yttrium monosilicide in #141 by r²SCAN+rVV10 => cell volume per atom 22 Å³/atom